DFT results

Calculations on the point defect Zn_Ni in tetragonal TiNiAg in I4mm (substituted fraction x = 1/9) with DFT-r2SCAN yield a unit-cell edge length a of 3.190 Å, a lattice constant c of 8.619 Å, a mean dopant-site bond length (CN = 9) of 2.692 Å and a lattice volume change on a per-atom basis of 0.956 %.
Calculations on a (001) slab of orthorhombic tin monosulfide in P2_12_12_1 (13.9-Å-thick slab) with WC (remark: doubtful: the cells may differ in a second way, such as a distortion that only some of them made, so their differences needn't come from the stated change) yield an ionisation energy of 4.61 eV. In the lab, SnS (Pnma) shows an ionisation energy of 4.71 eV (single crystal, 300 K, XPS).
With DFT-PBEsol, we obtain for the (100) surface of In2Ga2AlSb5 in I-4m2 (6.7 Å film) a calculated band gap Eg of 0.00 eV.
Calculations on the point defect Al_Si in trigonal Ge5Si in P31m (substituted fraction x = 1/6) with OFR2 (remark: doubtful: it includes the strain energy of another functional's geometry) yield a ΔE_sub of 0.05 eV.
With DFT-HSE06, we obtain for the point defect V_F^{×} in trigonal MoZnInF6 in P312 (periodic cell with 27 atoms) a calculated highest occupied to lowest unoccupied eigenvalue gap of 1.690 eV, a net spin magnetization integrated over the cell of 10 μ_B and a maximum site-projected spin moment of 2.857 μ_B.
With PBEsol+SOC, we obtain for a neutral Bi-on-Se antisite (next to 6 Ba) in Ba2Bi2Se5 in P-3m1 (36-atom cell) (remark: doubtful: the moment doesn't fit the electron count, so bands are partly filled on this k-mesh) a net spin magnetization integrated over the cell of 0.721 μ_B, a maximum site-projected spin moment of 0.181 μ_B and a max. abs. orbital moment on a single atom of 0.116 μ_B.
Calculations on a neutral S-on-Se antisite in MoVS3Se in Pmm2 (24-atom cell, from the pure elements) with PET-OMat-S (machine-learned potential) (remark: doubtful: it includes the strain energy of another functional's geometry) yield an E_f of -0.36 eV.
Calculations on a (11-20) slab of rhombohedral Y3C in R-3m (7.1-Å-thick slab) with optB88-vdW yield a work function of 2.91 eV.
Calculations on a neutral C vacancy (site 4 of 5) in Si6C5Ge in Pm (24-atom cell) with DFT-r2SCAN yield an electronic density of states near the Fermi level (within about 0.4 eV) of 0.108 states/eV per atom.
With DFT-r2SCAN, we obtain for tetragonal CaNb2Ru3 in P4/mmm an electronic density of states near the Fermi level (within about 0.4 eV) of 0.600 states/eV per atom, a VRH shear modulus G of 75.17 GPa, an E_VRH of 191.3 GPa, an elastic stiffness constant C11 of 302.2 GPa, an elastic stiffness constant C12 of 87.65 GPa and an elastic stiffness constant C13 of 73.01 GPa.
Calculations on a (100) slab of tetragonal CaCoSb2 in P4/nmm (8.5-Å-thick slab) with DFT-r2SCAN yield a surface energy of 0.67 J m⁻².
Calculations on hexagonal Cd2Cu3Si in P6_3/mmc with PBEsol+D3(BJ) (remark: doubtful: it includes the strain energy of another functional's geometry) yield a formation energy per atom of -0.04 eV per atom.
Calculations on As substituting for Te (site 2 of 6) in Be3CdZn2Te6 in P3m1 (1 in 24) with DFT-HSE06 yield a calculated widest gap in the density of states around EF of 2.140 eV and a calculated highest occupied to lowest unoccupied eigenvalue gap of 0.000 eV.
Calculations on the point defect Si_Ge in tetragonal SrCuPtGe2 in I-4m2 (substituted fraction x = 1/10) with DFT-PBEsol yield a ΔE_sub of -0.26 eV.
With SevenNet-0 (machine-learned potential), we obtain for the point defect Ge_P (3-fold site) in trigonal Ca3Cu2Zn2P4 in P-3m1 (substituted fraction x = 1/12) a ΔE_sub of 1.35 eV.
With DFT-r2SCAN, we obtain for a neutral C interstitial in Rh2ZnIn5 in P42/m (32-atom cell) an electronic density of states near the Fermi level (within about 0.4 eV) of 0.276 states/eV per atom.
Calculations on tetragonal CaIr2SiGe in P4/nmm with DFT-PBEsol (remark: without LO-TO splitting) yield a maximum zone-center phonon frequency (no LO-TO splitting) of 450 cm⁻¹.
With DFT-r2SCAN, we obtain for tetragonal NbWRu2Co4 in P4mm an electronic density of states near the Fermi level (within about 0.4 eV) of 0.797 states/eV per atom.
Calculations on the point defect V_Ba^{×} in rhombohedral barium stannate in R-3 (periodic cell with 40 atoms) with DFT-r2SCAN yield a net spin magnetization integrated over the cell of 2 μ_B and a maximum site-projected spin moment of 0.324 μ_B.
With HSE06@PBE, we obtain for a (010) slab of monoclinic KO3I in P2_1/m (6.4-Å-thick slab) a calculated band gap Eg of 5.38 eV. Experiment gives bulk KO3I (P1) an optical gap of 4.02 eV (single crystal, 298 K, optical absorption edge).
With DFT-r2SCAN, we obtain for tetragonal Zr3Ti5Co2Ag6 in I4mm a mass density of 7.638 g/cm3, an average nearest-neighbor distance of 2.803 Å, a unit-cell edge length a of 4.268 Å, a lattice constant c of 30.50 Å, an average distance from Ti to its 12 nearest neighbors of 2.893 Å and an average distance from Zr to its 12 nearest neighbors of 2.957 Å.
With B3PW91, we obtain for Eu substituting for Ba (10-fold site) in BaHBr2 in P2/m (1 in 8) a calculated highest occupied to lowest unoccupied eigenvalue gap of 3.803 eV, a net spin magnetization integrated over the cell of 7 μ_B and a maximum site-projected spin moment of 6.735 μ_B.
With MACE-MPA-0 (machine-learned potential), we obtain for the point defect Zn_As (8-fold site) in monoclinic niobium diarsenide in C2/m (substituted fraction x = 1/24) a ΔE_sub of 1.71 eV.
Calculations on orthorhombic Ga4Se3S in Pmc2_1 with r2SCAN+D3(BJ) yield a calculated widest gap in the density of states around EF of 1.548 eV and a calculated highest occupied to lowest unoccupied eigenvalue gap of 1.548 eV.
Calculations on a (10-10) slab of hexagonal Y3CuAl3Si2 in P-62m (11.9-Å-thick slab) with HISS (remark: doubtful) yield an electronic density of states near the Fermi level (within about 0.2 eV) of 0.384 states/eV per atom.
Calculations on a (101) slab of tetragonal Gd2CoAl4Ge2 in I4/mmm (8.0-Å-thick slab) with DFT-PBEsol yield a surface energy of 1.59 J m⁻².
Calculations on tetragonal BaMg2Sn2 in P4/nmm with PET-OMAD-S (machine-learned potential) yield a V/N of 28.5 Å³/atom.
Calculations on the point defect Ta_Sn in chalcopyrite zinc tin phosphide in I-42d (substituted fraction x = 1/8) with DFT-PBEsol yield a calculated widest gap in the density of states around EF of 0.510 eV and a calculated highest occupied to lowest unoccupied eigenvalue gap of 0.000 eV. When undoped ZnSnP2 (I-42d) is measured, the band gap is 1.66 eV (298 K, direct).
With DFT-HSE06, we obtain for the point defect V_Bi^{×} in monoclinic barium bismuth oxyborate in C2/m (periodic cell with 42 atoms) an average displacement of first-nearest-neighbor atoms away from the defect site of 0.141 Å and a maximum atomic displacement in the host lattice of 1.725 Å.
Calculations on the (11-20) surface of Cd2Zn3S2Se3 in R3m (4.0 Å film) with DFT (LDA) yield a calculated band gap Eg of 2.27 eV.
Calculations on a (010) slab of orthorhombic HfPd6Zn5 in Cmmm (12.0-Å-thick slab) with r2SCAN+SOC yield a work function of 4.44 eV.
Calculations on In3Se in C2/m with DFT-r2SCAN yield a unit-cell edge length a of 6.879 Å, a lattice constant b of 3.983 Å, a lattice constant c of 8.127 Å, a mass density of 6.588 g/cm3, an average nearest-neighbor distance of 2.968 Å and an average distance from In to its 6 nearest neighbors of 3.042 Å.